| crystal | symmetry | system | method | remark | result |
|---|---|---|---|---|---|
| solute Ga atom at the [001] symmetric tilt CSL boundary Σ17(410) in fcc Cu | - | solute concentration at the boundary of 1 atom/0.79 nm² | r2SCAN | only its sign was checked against measurements | Δ(2γ_int) per solute atom in the Rice-Wang model, solute in the as-cleaved position (negative = embrittling) -0.29 eV; change in work of separation per unit area (solute left in its as-cleaved position) -0.06 J/m² |
| hydroxylated rutile SnO2(110) at terminal and bridging OH coverages of 4.7 and 4.7 per nm² | - | reaction O-H* + Ga(NMe2)3 → O-Ga(NMe2)2* + HNMe2 (first ligand exchange), lateral cell area of 1.29 nm² | HSE06-D3(BJ)//r²SCAN+rVV10 | r2SCAN+rVV10 missed its lab check on barriers; no saddle was found; sensitive to the slab's thickness; the barrier from the intact adsorbed state is unknown; the path ends above the lowest product, and the step's own rise may be far lower | max(Ej − Ei) over all states i and later states j of the reaction path, including the desorbed state 1.73 eV |
| SiC | P6_3mc | C-site Cl at the C-core 30° partial (Shockley type, basal plane), 4H polytype, Burgers vector 1/3⟨1-100⟩, line along ⟨11-20⟩, glide plane (0001), core structure: glide set, with its core atoms paired along the line, one defect per 12.3 Å of line | r2SCAN | this method missed its lab check in Si | segregation energy to the dislocation with EF at VBM + 0.44 eV, sign chosen so that positive means attraction 2.40 eV; segregation energy to the dislocation with EF at VBM + 1.85 eV, sign chosen so that positive means attraction 4.53 eV |
| the aqueous equilibrium [Sc(C6H4O2)(H2O)4]⁺ ⇌ [Sc(C6H4O2)(OH)(H2O)3] + H⁺ | - | ligand, in any protonation state: catecholate | r²SCAN-D4/SMD//B3LYP-D4 with 12 explicit outer waters | the same calculation in ωB97M-V/SMD missed its lab check; the method's mean absolute error on like measurements is 2.6 log units | pKa value at 25 °C 4.7 |
| the reaction MoCp2Cl2(g) + 2 CH3CH2OH(g) → Mo(s) + 2 CpH(g) + 2 CH3CHO(g) + 2 HCl(g) | - | - | rev-vdW-DF2 | this method missed its lab check, putting depositions too far uphill | E_elec(products) − E_elec(reactants) 2.97 eV; Gibbs free energy of reaction at 200 °C and 1 bar partial pressure of each gas 0.17 eV; Gibbs free energy of reaction at 300 °C and 1 bar partial pressure of each gas -0.32 eV; Gibbs free energy of reaction at 400 °C and 1 bar partial pressure of each gas -0.80 eV |
| SrHfO3 perovskite (2 Nd_Sr + 1 Sr vacancy per 8 f.u.) | - | lowest-energy configuration found, zero stress, space group Pm, pseudocubic axes a ≤ b ≤ c, single-domain response at 0 K and constant strain | r²SCAN+rVV10 with PBEsol's Born charges and ε∞ | this method missed its lab check | directionally averaged static relative permittivity εr 24.1; εa(0) 26.6; static relative permittivity along the b axis 23.2; static dielectric tensor component εcc 22.5 |
| amorphous In-Ga oxide (In:Ga = 2:1) | - | Ga atom (bonded to 5 O; 3.99 Å from the defect) at an O vacancy (charge 0; the missing O was bonded to 3 In and 1 Ga; nearest metals In at 2.0 Å, In at 2.1 Å, In at 2.1 Å, Ga at 2.3 Å and Ga at 4.0 Å) | r2SCAN | such values missed their lab check; a learned potential made the glass; it may ionize in a larger cell | C_Q(⁷¹Ga) -12.1 MHz; asymmetry parameter η of the electric field gradient tensor 0.84 |
| Q³ α-cristobalite SiO2(101) surface (4.9 SiOH nm⁻²) | - | band of the O-H stretch of weakly hydrogen-bonded OH bonded to Si (the higher in wavenumber of 2 such; 2 modes per cell) at the reacting site before the step O-H* + SiMe3(NEt2) → O-SiMe2(NEt2)* + CH4, A_cell = 1.6 nm² | r²SCAN+rVV10 | - | average interatomic distance in the bonds that stretch 0.964 Å; axial component of the bond's Cartesian interatomic force constant 48.9 eV/Å²; hydrogen-bonded H···O separation 2.55 Å |
| 4-layer GaS stack with AbbA BaaB AbbA BaaB stacking | - | site letters run upward through the stack, cations lowercase and anions uppercase | HSE06 on r²SCAN+rVV10 geometries | not checked against measurements | theoretical E_gap 2.5 eV |
| t-BaTiO3(001) (space group P4mm) between Ru-terminated RuAl(001) electrodes in short circuit | - | 17-cation-layer film, BaO termination, CsCl-structured RuAl strained to the film lattice, abrupt monodomain model | PBEsol in Quantum ESPRESSO on r²SCAN+rVV10 geometries | not checked against measurements; the electrode is strained by up to 5.9%; carriers spilled into the film in r2SCAN+rVV10, so barriers and fields reflect a pinned band edge, not the interface | normal component of the electric field within the film (negative if directed against the polarisation) -0.6 MV/cm |
| amorphous In-Ga oxide (In:Ga = 3:1) | - | O atom (bonded to 3 In; to 3 In and 1 Ga without the defect; 1.70 Å from the defect) at an O vacancy (charge +2; the missing O was bonded to 4 In; nearest metals In at 2.1 Å, In at 2.2 Å, In at 2.4 Å, In at 2.6 Å and In at 3.5 Å) | LAK on r²SCAN geometries | such values missed their lab check; a learned potential made the glass; the structure isn't a minimum in HSE06 | ¹⁷O quadrupole coupling C_Q (eQV_zz/h) 4.59 MHz |
| C | Fd-3m | N on C's site next to a vacancy of C, net spin 1 μB at charge 0 and 2 μB at charge -1 | HISS | may be a broken-symmetry spin state | total mass-weighted distortion ΔQ (0/-1) 0.38 amu^½ Å; largest atom displacement on changing charge state, 0/-1 0.06 Å |
| hydroxylated monoclinic HfO2(001), with 7.6 bridging OH per nm² | - | surface Hf atom (bonded to 6 O, and to O of the adsorbate; 1.1 Å below the adsorbate-free surface's top heavy atom) beside the adsorbed product of the step O-H* + Ti(OiPr)4 → O-Ti(OiPr)3* + iPrOH, coverage 0.95 per nm² | r²SCAN ΔSCF on r²SCAN+rVV10 geometries | its lab check passed, but had no case like this; the product may have lower forms; less sure for a transition metal in a compound | Hf 4f7/2 chemical shift referenced to the substrate's own Hf 4f7/2 line -0.13 eV; initial-state Hf 4f7/2 chemical shift referenced to the substrate signal -0.24 eV; relaxation contribution to the Hf 4f7/2 chemical shift with respect to the substrate peak 0.11 eV |
| Si0.5Ge0.5(100)-(2×1):F (one F per dimer atom) | - | etch step (*GeF)(*Si)2SiF + HF(g) → (*Si)2SiF2 + *GeHF (HF breaking the Si-Ge dimer bond), 1.22 nm² surface cell, reaction at Si breaking its 2.47 Å bond, initial-state bond distances 1.60 Å (F), 2.35 Å (Si), 2.36 Å (Si) and 2.47 Å (Ge) | RPBE//r²SCAN+rVV10 | not checked against measurements; one random arrangement of the alloy | reactant adsorption energy (negative if bound) -0.13 eV |
| sphalerite-type CdTe | - | In-on-Cd substitution neighboring the Te vacancy, charge -1, atom: Te with 3 Cd at 2.80 to 2.83 Å and 1 In at 3.10 Å, 3.1 Å from the defect | r²SCAN ΔSCF | such values missed their lab check, which had only other elements | Te 3d core-level shift (CLS) referenced to the ideal bulk crystal -0.49 eV; initial-state term of ΔEB(Te 3d) (defective minus perfect crystal) -0.43 eV; screening contribution to the Te 3d binding-energy shift with respect to the pristine crystal -0.06 eV |
| protonolysis reaction SiF4(g) + CH3CH2OH(g) → SiF3OCH2CH3(g) + HF(g) | - | - | ωB97M-V//ωB97X-D3(BJ) | this method missed its lab check on activation energies | enthalpic barrier at 298 K from infinitely separated reactants along the singlet reaction path 67.9 kJ mol⁻¹ |
| amorphous mixed oxide of indium, gallium and zinc in the atomic proportions 3:1:1 | - | O atom (bonded to 2 In and 2 Ga at 1.99 to 2.32 Å), quenched sample no. 8, free of defects | HSE06 on r²SCAN geometries | such values missed their lab check; a learned potential made the glass | ¹⁷O quadrupole coupling C_Q (eQV_zz/h) -2.48 MHz |
| the third transition state in the aqueous oxidation of the In-P bond of In(OH)2(H2O)-PH2 (a cluster model of InP) by H2O2 | - | 3 further explicit waters, etchant at 1 mol/L, multistep oxidation; at this point: In-O forms and 2 H transfers | ωB97M-V/SMD//B3LYP-D4 | - | In-P WBO (bond to leaving group) 0.68; q_IAO(central In) 1.36 e; IAO charge q(P) of the leaving atom 0.86 e; Wiberg bond order of the In–O bond being formed 0.16 |
| Cl/Si(100)-(2×1) with Cl-Si-Si-Cl dimers | - | etch step Cl2(g) → Cl (on the site's neighbour Si) + Cl (on the site's own Si), with the surface's Si-Si parted (the first reaction of Cl2 near the Si-Si back bond of (*O)(*Si)(*SiCl)SiCl; O inserted in one of its back bonds), 1.18 nm² slab model | transition-state theory on r²SCAN+rVV10 | this method missed its lab check on barriers; another bond may react more easily | log₁₀[r(1 Torr, 25 °C)/s⁻¹] for reaction from the gas phase (r per free site) -4.4; log₁₀[r(1 Torr, 250 °C)/s⁻¹] for reaction from the gas phase (r per free site) -1.4; log₁₀[r(1 Torr, 600 °C)/s⁻¹] for reaction from the gas phase (r per free site) 0.3; log10 of the rate constant in s⁻¹ for reaction from the adsorbed state at 25 °C 2.2; log10 of the rate constant in s⁻¹ for reaction from the adsorbed state at 250 °C 6.3 |
| wurtzite AlN | P6_3mc | Hf-on-Al substitution neighboring a H interstitial, global-minimum configuration found for each charge state | r2SCAN | the pair may not be bound; not checked against measurements | (+2/0) level relative to the valence band maximum 1.77 eV; linear pressure coefficient of ε(+2/0) − E_VBM 1 meV/GPa; linear pressure coefficient of E_CBM − ε(+2/0) 41 meV/GPa |
| near-interface Ge dangling bond (back bonds: 2 Ge, 1 O) in GeO2 on Ge(001) | - | 0.9 Å into the Ge from interface 1, total charge 0, reaction: Ge• + HF → Ge-F + H | HISS | one path at one site in one model; a route with other bond changes is lower; the path isn't fully converged; the climb out of an intermediate well exceeds this barrier; more than one step, with one saddle converged; the path dips below its end; not checked against measurements | activation energy for the reverse reaction, Ea,r 0.35 eV |
| Nb on Hf's site near the interface of monoclinic HfO2(001) on amorphous SiO2 | - | interface 2, 1.0 Å deep in monoclinic HfO2, 7 bonds to O | HSE06 | one site in one model; this method missed its lab check | effective U for charge state 0 0.99 eV |
| HF attack on a Si(OH)2F-OSiH3 cluster representing SiO2 with Si–O bond rupture in aqueous medium | - | 1 explicit waters beyond the reactants, c(etchant) = 1 mol/L, associative | ωB97M-V/SMD//B3LYP-D4 | this method missed its lab check | Gibbs free energy of association of the separated reactants into the reactant complex at 25 °C 20.8 kJ mol⁻¹; ΔG(separated reactants → TS1) for Si-F formation with 2 H transfers at 25 °C 54.6 kJ mol⁻¹; free energy of intermediate 1 (adduct) at 25 °C with respect to the separated reactants 16.2 kJ mol⁻¹; free energy at 25 °C of the second activated complex (2 hydrogen transfers) relative to the sum of the individual reactant free energies 57.4 kJ mol⁻¹; ΔG of the second intermediate vs. separated reactants (adduct, 25 °C) 33.0 kJ mol⁻¹; G(product complex) − G(separated reactants) at 25 °C 10.8 kJ mol⁻¹ |
| clean wurtzite ZnO(10-10) | - | surface O atom (bonded to 3 Zn, and to Zr of the adsorbate; 0.1 Å below the adsorbate-free surface's top heavy atom) beside the adsorbed product of the step Zr(NMe2)4 → Zr(NMe2)3* + NMe2*, surface coverage 0.75 nm⁻² | r²SCAN ΔSCF on r²SCAN+rVV10 geometries | its lab check passed, but had no case like this; the product may have lower forms | O 1s core-level binding energy (CLBE, from the surface's pre-adsorption vacuum level, aligned to one measured peak) 535.45 eV; O 1s chemical shift referenced to the substrate's own O 1s line -0.02 eV; initial-state O 1s chemical shift referenced to the substrate signal -0.04 eV; relaxation contribution to the O 1s chemical shift with respect to the substrate peak 0.02 eV |
| bare (111)-oriented platinum surface | - | ordered monolayer of the phosphonic acid C6H2F5O3P (R-PO(OH)2 → RPO3H* + ½ H2, R = pentafluorophenyl), coverage 3.75 molecules nm⁻², 2 per surface cell | rev-vdW-DF2 | this kind of calculation missed its lab check; such tilts were far too large; includes a rearrangement of the surface | mean tilt angle θ of the tails relative to the surface normal 9 degrees |
| InAlP2 (P-4m2) with 3.12% Te substitution for P (6.8×10²⁰ cm⁻³) | - | atomically ordered alloy, neutral dopants on a regular lattice, r2SCAN cell of the dopant-free crystal, SOC off | HSE06 on r²SCAN geometries | not checked against measurements | doped-to-undoped band velocity ratio at the Fermi surface, corrected for supercell band folding 1.04; spectral weight of the unfolded band at the Fermi surface 89 %; projection of the band onto Te atoms at the Fermi surface 2.3 %; pre-doping band weight on the replaced atom at EF 1.2 % |
| monoclinic ZrO2 | P2_1/c | La-on-Zr substitution neighboring an Y-on-Zr substitution, charge -1, spin 1/2, about C1 symmetry, nucleus: Zr with 7 O at 2.02 to 2.37 Å, 2.08 Å from the atom with the most spin | PBEsol on HSE06 geometries | this charge is never the stable one; the isotropic part lacks core polarization | b(⁹¹Zr) (axial hf coupling, A∥ = a + 2b) -1.41 MHz |
| reactant complex (RC) of the silylation MoBr4(g) + Si2Cl6(g) → Mo(SiCl3)Br3(g) + SiBrCl3(g) | - | S = 1 | PBE0-D3(BJ)//ωB97X-D3(BJ) | not checked against measurements | enthalpy at 298 K with respect to the infinitely separated reactants -17.0 kJ mol⁻¹ |
| amorphous In-Zn oxide (In:Zn = 1:5) | - | In atom (bonded to 6 O; 2.63 Å from the defect) at interstitial H (charge -1; as a hydroxyl; nearest metals Zn at 2.4 Å, Zn at 2.4 Å, In at 2.6 Å, Zn at 2.7 Å and In at 2.9 Å) | HSE06 on r²SCAN geometries | such values missed their lab check, which had only other elements; a learned potential made the glass; it may ionize in a larger cell; metals trap two of the electrons, and in HSE06 such forms are almost never as stable as charge +1 | indium-115 quadrupolar coupling C_Q 209 MHz |
| polar orthorhombic (Pca21) Hf0.5Zr0.5O2 with Ho on 12.5% of the cation sites and compensating vacancies on 3.12% of the O sites | - | stress-free, one quasi-random Hf14Zr14Ho4O62 cell | r2SCAN | not checked against measurements | orientationally averaged ε∞ 4.72 |
| O-precovered Ru(0001) (0.25 ML, hcp sites, 2×2) | - | C atom (in a molecule with no bond to the surface; bonded to 3 H and O) of intact adsorbed SiMe3(OMe), surface coverage 0.99 nm⁻² | PBEsol ΔSCF on r²SCAN+rVV10 geometries | not checked against measurements | core-level C 1s binding-energy shift (relative to C bonded to 3 H and O in gaseous SiMe3(OMe), after adding the adsorbate-free surface's work function) -0.82 eV |
| SiO2/4H-SiC structure with polar interfaces | - | Si atom (bonded to 3 O at 1.63 to 1.64 Å and 1 Si at 2.41 Å; 1.4 Å from the defect's centre; 2.6 Å into the amorphous SiO2 from the interface at the Si face (0001) of 4H-SiC) at an O vacancy (charge 0; 2.7 Å into the amorphous SiO2 from the interface at the Si face (0001) of 4H-SiC) in a stack | HSE06 ΔSCF | atoms' shifts narrowly missed their lab check; one small model of the interface; the frozen core made Si's shifts 12% too large in test molecules | Si 2p BE shift vs. the same atom without the defect -0.65 eV |